Compound & Space group & System & Theory & Remark & Effective mass of electrons [mₑ] & experimental value \\
\hline
tetragonal CClN & P4/nmm, No. 129 & - & OFR2 & - & 0.79 & - \\
triclinic C10H8Br2Cl2P2Pt & P-1, No. 2 & - & r2SCAN+D3(BJ) & doubtful & 1.10 & - \\
triclinic Ba2Cu4Sn2SeS5Te2 & P1, No. 1 & - & DFT (PBEsol) & doubtful & 0.78 & - \\
monoclinic RbTaCl6 & C2/m, No. 12 & - & DFT (PBEsol) & doubtful: it relaxed to a cell whose proportions differ from the given one's by over 8% & 1.57 & - \\
triclinic C9H6AuClN3PS3 & P-1, No. 2 & under 2 GPa & r2SCAN+D3(BJ) & doubtful: two programs disagree under rVV10 & 4.19 & - \\
hexagonal CdSe & - & - & LAK & - & 0.11 & electron mass = 0.13 m_e (wurtzite, 300 K) \\
2H-ScCuO2 & P63/mmc & +1.5% uniaxial strain along [0001], other dimensions held & HLE17 & - & 0.73 & - \\
BaFeSbO6 & P312 & - & DFT (PBEsol) & - & 1.01 & - \\
monoclinic AuInGeSe2S2 & C2, No. 5 & +1.6% [100] uniaxial strain & DFT-LDA & - & 0.12 & - \\
fcc Ar & Fm-3m & at 4 GPa & rMGGAC & - & 0.51 & Ar (solid, Fm-3m) at ambient pressure: electron mass = 0.5 m_e (from Wannier series of Xe impurity, impurity exciton spectra) \\
orthorhombic Cd3Pb2Se5 & Imm2, No. 44 & - & DFT (PBEsol) & - & 0.54 & - \\
rhombohedral Mg3Zn4S5Se2 & R3m, No. 160 & - & DFT (PBEsol) & - & 0.18 & - \\
trigonal Na3LaAs2 & P-3m1, No. 164 & - & DFT-LDA & - & 0.56 & - \\
monoclinic Al2S3 & Cm, No. 8 & - & DFT (PBEsol) & - & 0.48 & - \\
monoclinic C12H9NOS2 & P2_1/c, No. 14 & - & HISS & - & 3.40 & - \\
trigonal Ga3Al3P4Sb2 & P3m1, No. 156 & - & r2SCAN meta-GGA & doubtful: the gap is so narrow that the bands may be inverted & 0.12 & - \\